Formula & Space group & Case & Functional & Remark & Result \\
\hline
wurtzite gallium nitride & P63mc & Zn-Al pair (Zn(Ga)–Al(Ga)), M_tot = 1 μ_B at q = 0, M_tot = 0 μ_B at q = -1 & DD-r²SCAN & - & mass-weighted displacement ΔQ between the charge states (0/-1) 2.04 amu^½ Å; largest displacement of an atom between the charge states (0/-1) 0.19 Å \\
α-alumina & R-3c & Pt replacing Al (Pt(Al)), M_tot = 1 μ_B at q = -2, M_tot = 0 μ_B at q = -3 & r²SCAN & one charge is never the lowest (negative U) & mass-weighted displacement ΔQ between the charge states (-2/-3) 4.27 amu^½ Å; largest displacement of an atom between the charge states (-2/-3) 0.27 Å \\
4H-SiC & P63mc & Ge on Si's site next to a vacancy of Si, on the hexagonal site of Si and the hexagonal site of Si, net spin 2 μB at charge 0 and 3 μB at charge -1, in a metastable form at charge 0 & HISS & the same atoms are lower as another defect; may be a broken-symmetry spin state; the pair isn't bound at some charges & mass-weighted displacement ΔQ between the charge states (0/-1) 0.69 amu^½ Å; largest displacement of an atom between the charge states (0/-1) 0.06 Å \\
monoclinic hafnium oxide & - & vacancy-vacancy pair (v(O)–v(Hf)), O site with Hf coordination number 3 and average bond distance 2.08 Å, supercell moment 0 μB for charge 0, 1 μB for charge -1, metastable atomic arrangement for charge 0 & HSE06 & one charge is never the lowest (negative U) & mass-weighted displacement ΔQ between the charge states (0/-1) 5.70 amu^½ Å; largest displacement of an atom between the charge states (0/-1) 0.92 Å \\
monoclinic ZrO2 & P21/c & interstitial N, net spin 0 μB at charge +3 and 1 μB at charge +2 & HISS & - & mass-weighted displacement ΔQ between the charge states (+3/+2) 2.09 amu^½ Å; largest displacement of an atom between the charge states (+3/+2) 0.14 Å \\
wurtzite aluminum nitride & P63mc & Ir replacing Al (Ir(Al)), M_tot = 2 μ_B at q = 0, M_tot = 3 μ_B at q = -1 & HISS & - & mass-weighted displacement ΔQ between the charge states (0/-1) 4.34 amu^½ Å; largest displacement of an atom between the charge states (0/-1) 0.33 Å \\
diamond cubic silicon & - & Si-Pt pair (Si(i)–Pt(Si)), M_tot = 1 μ_B at q = +1, M_tot = 0 μ_B at q = 0 & HISS & it has rearranged away from the named sites & mass-weighted displacement ΔQ between the charge states (+1/0) 2.13 amu^½ Å; largest displacement of an atom between the charge states (+1/0) 0.15 Å \\
beta-Si3N4 & P63/m & Ge on Si's site next to Ge on Si's site, net spin 1 μB at charge -1 and 0 μB at charge -2, in a metastable form at charge -2 & DD-r²SCAN & one charge is never the lowest (negative U) & mass-weighted displacement ΔQ between the charge states (-1/-2) 2.72 amu^½ Å; largest displacement of an atom between the charge states (-1/-2) 0.42 Å \\
near-interface V_N, SiO2 on the polar faces of Al0.25Ga0.75N & - & 5.9 Å inside Al0.25Ga0.75N from its N-polar (000-1) interface with SiO2 (interface 2), bonded to 2 Al and 2 Ga & HSE06 & one site in one model; not converged with the cell's size; an unsure charge correction; this method missed its lab check; includes rebonding & mass-weighted displacement ΔQ between the charge states (+3/+1) 15.3 amu^½ Å \\
monoclinic IGZO (InGaZnO4) & P2/m & H-N pair (H(i)–N(O)), ordered-cation cell, O site, neighbours 2 Ga + 2 Zn, d_avg = 2.03 Å, M = 1 μB (q = +1), M = 0 μB (q = 0), metastable at q = +1 & HISS & one charge is never the lowest (negative U); the pair isn't bound at some charges & mass-weighted displacement ΔQ between the charge states (+1/0) 4.18 amu^½ Å; largest displacement of an atom between the charge states (+1/0) 0.42 Å \\
wurtzite zinc oxide & - & H-vacancy pair (H(i)–v(Zn)), M_tot = 1 μ_B at q = 0, M_tot = 0 μ_B at q = -1 & r²SCAN & depends on the cell's size & mass-weighted displacement ΔQ between the charge states (0/-1) 0.64 amu^½ Å; largest displacement of an atom between the charge states (0/-1) 0.04 Å \\
hexagonal boron nitride & - & N-on-B antisite defect (N(B)), M_tot = 1 μ_B at q = +1, M_tot = 0 μ_B at q = 0 & HISS & - & mass-weighted displacement ΔQ between the charge states (+1/0) 1.71 amu^½ Å; largest displacement of an atom between the charge states (+1/0) 0.39 Å \\
diamond-cubic Ge & Fd-3m & vacancy of Ge next to interstitial Li, net spin 1 μB at charge -2 and 0 μB at charge -3 & HISS & - & mass-weighted displacement ΔQ between the charge states (-2/-3) 3.39 amu^½ Å; largest displacement of an atom between the charge states (-2/-3) 0.32 Å \\
O vacancy near the interfaces of ZrO2 over SiO2 on Si(001) & - & a-SiO2, 2.3 Å from interface 3, the 2nd SiO2/ZrO2 interface, site with 2 Si neighbours & HSE06 & one site in one model; one charge is only metastable; not converged with the cell's size; this method missed its lab check; includes rebonding & mass-weighted displacement ΔQ between the charge states (+1/0) 23.1 amu^½ Å \\
alpha-quartz SiO2 & P3221 & Al on Si's site next to Zr on Si's site, net spin 2 μB at charge +1 and 1 μB at charge 0, in a metastable form at charge +1 & HISS & the same atoms are lower as another defect & mass-weighted displacement ΔQ between the charge states (+1/0) 3.77 amu^½ Å; largest displacement of an atom between the charge states (+1/0) 0.43 Å \\
tetragonal strontium titanate & - & Os replacing Ti (Os(Ti)), M_tot = 0 μ_B at q = +4, M_tot = 1 μ_B at q = +3 & HISS & an unsure charge correction; depends on the cell's size; may include a distortion of the host itself & mass-weighted displacement ΔQ between the charge states (+4/+3) 1.61 amu^½ Å; largest displacement of an atom between the charge states (+4/+3) 0.07 Å \\
cubic yttrium oxide & - & Bi replacing Y (Bi(Y)), Y site with O coordination number 6 and average bond distance 2.28 Å, supercell moment 1 μB for charge -1, 0 μB for charge -2, metastable atomic arrangement for charge -1 & r²SCAN & one charge is never the lowest (negative U) & mass-weighted displacement ΔQ between the charge states (-1/-2) 4.18 amu^½ Å; largest displacement of an atom between the charge states (-1/-2) 0.26 Å \\
H interstitial near the SiO2–Si(110) interface & - & site in a-SiO2 at 4.4 Å from interface no. 1, bound to 1 O in the +1 state and to 1 Si in the -1 state & HSE06 & one site in one model; one charge is only metastable; its rebonding leaves an atom further out short of a bond; this method missed its lab check; includes rebonding & mass-weighted displacement ΔQ between the charge states (0/-1) 6.1 amu^½ Å \\
interstitial O near the interface of amorphous SiO2 on amorphous InGaZnO4 (model 2) & - & 1.9 Å into the amorphous SiO2 from interface 2, bonded to 1 O at charge +1, bonded to 1 In + 1 Si at charge -2 & HSE06 & one site in one model; a metastable level; includes a wider rearrangement of the stack; the defect moves or rebonds away from this site; not converged with the cell's size; this method missed its lab check; includes rebonding & mass-weighted displacement ΔQ between the charge states (0/-1) 25.7 amu^½ Å \\
ordered Hf0.5Zr0.5O2 & Pc & vacancy-Si pair (v(O)–Si(Hf)), O position, neighbour shell 2 Hf + 1 Zr averaging 2.11 Å, spin moment 0 μB at q = 0, 1 μB at q = -1, metastable at q = -1 & HISS & it has rearranged away from the named sites & mass-weighted displacement ΔQ between the charge states (0/-1) 1.86 amu^½ Å; largest displacement of an atom between the charge states (0/-1) 0.17 Å \\
rutile SnO2 & P42/mnm & N on O's site, net spin 1 μB at charge +4 and 2 μB at charge +3, in a metastable form at charge +3 & DD-r²SCAN & it has rearranged away from the named sites; the same atoms are lower as another defect; one charge is never the lowest (negative U) & mass-weighted displacement ΔQ between the charge states (+4/+3) 3.23 amu^½ Å; largest displacement of an atom between the charge states (+4/+3) 0.18 Å \\
hexagonal lanthanum oxide & P-3m1 & Sb replacing La (Sb(La)), spin magnetic moments of 0 and 1 μB in charge states +2 and +1, respectively, metastable in charge state +1 & HSE06 & one charge is never the lowest (negative U) & mass-weighted displacement ΔQ between the charge states (+2/+1) 7.65 amu^½ Å; largest displacement of an atom between the charge states (+2/+1) 0.82 Å \\
substitutional Ga on the As site near the interface of Al2O3 on cation-terminated In0.5Ga0.5As(001) & - & within the In0.5Ga0.5As layer, 0.7 Å from its lower (001) face (cation-terminated) adjoining Al2O3 at interface 2, first shell 2 Ga + 2 In & HSE06 & one site in one model; includes a wider rearrangement of the stack; the defect moves or rebonds away from this site; not converged with the cell's size; this method missed its lab check; includes rebonding & mass-weighted displacement ΔQ between the charge states (+2/0) 10.2 amu^½ Å \\
single O vacancy in the near-interface region of an amorphous SiO2/(010)-oriented β-Ga2O3 structure & - & 5.8 Å deep in the a-SiO2 layer measured from interface 1, bonded to 2 Si & HSE06 & one site in one model; a metastable level; this method missed its lab check; includes rebonding & mass-weighted displacement ΔQ between the charge states (+1/0) 9.8 amu^½ Å \\